Computed values

* BiSbSe3, sheet, -1% biaxial strain in its plane: HSE (remark: doubtful) CBM depth below vacuum 4.61 eV
* Al5 In1 Se3 Te3, two-dimensional crystal, isotropic in-plane strain of +4%: DFT-LDA (remark: doubtful) CBM depth below vacuum 4.16 eV
* elemental bismuth, two-dimensional crystal: rev-vdW-DF2 CBM depth below vacuum 3.76 eV
* Mo1 O6 W1, two-dimensional crystal: GGA-PBE (remark: doubtful) CBM depth below vacuum 7.29 eV
* Hf1 S1 Se1, two-dimensional crystal: DFT-LDA (remark: doubtful) CBM depth below vacuum 5.41 eV
* As2 S2 Se1, two-dimensional crystal, isotropic in-plane strain of -2%: GGA-PBE CBM depth below vacuum 3.65 eV
* In1 S1 Sc1 Te2, two-dimensional crystal, isotropic in-plane strain of -1%: DFT-LDA (remark: doubtful) CBM depth below vacuum 4.83 eV
* I1 P1 Pt1, two-dimensional crystal, isotropic in-plane strain of +4%: r²SCAN (remark: doubtful) CBM depth below vacuum 4.07 eV
* Bi1 Ge2 Sb3 Te8, two-dimensional crystal, isotropic in-plane strain of +2.25%: r²SCAN (remark: doubtful) CBM depth below vacuum 4.50 eV
* AsP, sheet, +0.75% biaxial strain in its plane: HSE06@PBE CBM depth below vacuum 3.59 eV
* Bi1 In1 Sn1 Te4, two-dimensional crystal, isotropic in-plane strain of -0.75%: GGA-PBE (remark: doubtful) CBM depth below vacuum 4.49 eV
* Ga2 Se1 Te1, two-dimensional crystal, isotropic in-plane strain of +1%: r²SCAN (remark: doubtful) CBM depth below vacuum 4.20 eV
* MnBi2Te4, sheet: HSE CBM depth below vacuum 3.93 eV
* moly disulfide, two-dimensional crystal, isotropic in-plane strain of +2.4%: r²SCAN CBM depth below vacuum 4.78 eV
* Bi2Sc2SeTe5, sheet: GGA-PBEsol (remark: doubtful) CBM depth below vacuum 3.58 eV
* SnSe2, sheet, -1.2% uniaxial strain in its plane, at right angles to a shortest lattice vector: HSE06@PBE CBM depth below vacuum 5.15 eV
* Mo1 S4 W1, two-dimensional crystal, isotropic in-plane strain of -0.5%: GGA-PBE CBM depth below vacuum 4.01 eV
* Hf1 S4 Ti1, two-dimensional crystal, isotropic in-plane strain of +3%: HSE CBM depth below vacuum 5.35 eV
* O1 S1 Sn2, two-dimensional crystal, isotropic in-plane strain of +1%: GGA-PBEsol (remark: doubtful) CBM depth below vacuum 3.65 eV
* S4 Sn1 Zr1, two-dimensional crystal, isotropic in-plane strain of +1%: HSE06@PBE CBM depth below vacuum 6.02 eV
* boron monophosphide, two-dimensional crystal: GGA-PBEsol CBM depth below vacuum 4.29 eV
* gallium monotelluride, two-dimensional crystal, uniaxial Δa/a0 = +1.5% at fixed transverse dimensions, with a the shortest lattice vector: GGA-PBEsol CBM depth below vacuum 3.92 eV
* gallium monoselenide, two-dimensional crystal, uniaxial ΔL/L0 = -1.5% along the in-plane direction orthogonal to a shortest lattice vector: PBE+D3 CBM depth below vacuum 3.84 eV
* dibismuth tritelluride, two-dimensional crystal: GGA-PBEsol CBM depth below vacuum 4.44 eV
* Hf1 S1 Te1, two-dimensional crystal: HSE (remark: doubtful) CBM depth below vacuum 4.56 eV
* S1 Se7 Zr4, two-dimensional crystal: r²SCAN CBM depth below vacuum 5.14 eV
* calcium dichloride, two-dimensional crystal, isotropic in-plane strain of +1.2%: HSE CBM depth below vacuum 1.78 eV
* germanium(II) sulfide, two-dimensional crystal, isotropic in-plane strain of +2.4%: GGA-PBE CBM depth below vacuum 3.27 eV
* Cr1 Ge1 Te3, two-dimensional crystal, isotropic in-plane strain of +4%: revPBE CBM depth below vacuum 4.61 eV
* HfSeO, sheet: GGA-PBEsol (remark: doubtful) CBM depth below vacuum 2.60 eV
* Ga1 In5 Se6, two-dimensional crystal: r²SCAN (remark: doubtful) CBM depth below vacuum 4.25 eV
* Pb1 Pt1 Se4, two-dimensional crystal, keeping the SnPtSe4 lattice: HSE CBM depth below vacuum 5.35 eV